Q: What does r2SCAN+rVV10 give for a neutral O interstitial defect (Oᵢ) in CoPd₆Zn (space group P4/mmm) (periodic cell with 32 atoms) (remark: doubtful)?
A: The cell spin magnetic moment is 13.86 Bohr magnetons.

Task: estimate the r2SCAN+rVV10 result for an Au-on-W substitution (Au_W) in 2H-tungsten(IV) telluride (1 of 8 replaced) (remark: doubtful: the moment doesn't fit the electron count, so bands are partly filled on this k-mesh).
Answer: cell spin magnetic moment 0.778 Bohr magnetons and largest local magnetic moment (spin contribution) 0.588 Bohr magnetons

Q: What does r²SCAN give for a Zn-on-Au substitution (Zn_Au) in RbKAuAs (space group Ama2) (1 of 8 replaced) (remark: doubtful)?
A: The cell spin magnetic moment is 0.250 Bohr magnetons and the largest local magnetic moment (spin contribution) is 0.013 Bohr magnetons.

Task: estimate the r2SCAN+D3(BJ) result for a neutral Cd-site vacancy (V_Cd) (site 6 of 7) in Cd₇ZnSe₅Te₃ (space group P3m1) (periodic cell with 48 atoms) (remark: doubtful).
Answer: cell spin magnetic moment 0.137 Bohr magnetons and largest local magnetic moment (spin contribution) 0.030 Bohr magnetons

Q: What does PBEsol give for a neutral In vacancy (site 3 of 3) in Sc5In3N8 (space group Pmmm) (32-atom cell) (remark: doubtful: the moment doesn't fit the electron count, so bands are partly filled on this k-mesh)?
A: The cell spin magnetic moment is 1.918 Bohr magnetons and the largest local magnetic moment (spin contribution) is 0.190 Bohr magnetons.

Task: estimate the r²SCAN result for Fe substituting for Ni in Rb2NiF4 (space group I4/mmm) (1 in 4).
Answer: cell spin magnetic moment 2 Bohr magnetons and largest local magnetic moment (spin contribution) 3.502 Bohr magnetons

Task: estimate the PBEsol result for a Ru-on-vanadium substitution (Ru_V) in magnesium orthovanadate (Mg₃V₂O₈) (space group Cmce) (1 of 4 replaced).
Answer: cell spin magnetic moment 1 Bohr magnetons and largest local magnetic moment (spin contribution) 0.465 Bohr magnetons

Task: estimate the PBEsol result for a neutral F vacancy in Ca3SnF2 (space group Cmcm) (24-atom cell).
Answer: cell spin magnetic moment 1 Bohr magnetons and largest local magnetic moment (spin contribution) 0.043 Bohr magnetons

Q: What does PBEsol give for a P-on-O substitution (P_O) (site 2 of 3) in KLaTi₂O₆ (space group Imm2) (1 of 24 replaced)?
A: The cell spin magnetic moment is 1 Bohr magnetons and the largest local magnetic moment (spin contribution) is 0.410 Bohr magnetons.

Task: estimate the PBEsol+SOC result for a Ti-on-Cd substitution (Ti_Cd) in hawleyite (cadmium monosulfide) (1 of 16 replaced) (remark: doubtful: the moment doesn't fit the electron count, so bands are partly filled on this k-mesh).
Answer: cell spin magnetic moment 1.899 Bohr magnetons, largest local magnetic moment (spin contribution) 1.340 Bohr magnetons and maximum absolute site-resolved orbital moment m_orb 0.037 Bohr magnetons

Task: estimate the PBEsol result for a neutral Cd-site vacancy (V_Cd) (site 1 of 4) in Cd₄Zn₂S₅Te (space group Cm) (periodic cell with 24 atoms) (remark: doubtful: it relaxed to a cell whose proportions differ from the given one's by over 8%).
Answer: cell spin magnetic moment 0.805 Bohr magnetons and largest local magnetic moment (spin contribution) 0.129 Bohr magnetons

Q: What does r²SCAN give for an O-on-F substitution (O_F) in NiRhF₆ (space group R-3) (doped with 16.7% oxygen) (remark: doubtful: the run may have ended in a false, metastable or unconverged electronic or spin state)?
A: The cell spin magnetic moment is 2 Bohr magnetons.

Task: estimate the optB86b-vdW result for a Bi-on-Zn substitution (Bi_Zn) in wurtzite zinc telluride (space group P6₃mc) (1 of 18 replaced) (remark: doubtful: the moment doesn't fit the electron count, so bands are partly filled on this k-mesh).
Answer: cell spin magnetic moment 0.748 Bohr magnetons and largest local magnetic moment (spin contribution) 0.174 Bohr magnetons

Q: What does HSE12s give for a neutral S-site vacancy (V_S) (site 3 of 4) in wurtz-kesterite Ag₂FeSiS₄ (periodic cell with 32 atoms)?
A: The cell spin magnetic moment is 16 Bohr magnetons and the largest local magnetic moment (spin contribution) is 3.584 Bohr magnetons.

Q: What does r²SCAN give for a vanadium-on-Cr substitution (site 2 of 2) in CaCr₂Se₄ (space group P2/m) (1 of 8 replaced)?
A: The cell spin magnetic moment is 23 Bohr magnetons and the largest local magnetic moment (spin contribution) is 3.093 Bohr magnetons.

Task: estimate the r²SCAN result for a neutral F interstitial in Rb4KF5 (space group Immm) (30-atom cell).
Answer: cell spin magnetic moment 1 Bohr magnetons and largest local magnetic moment (spin contribution) 0.507 Bohr magnetons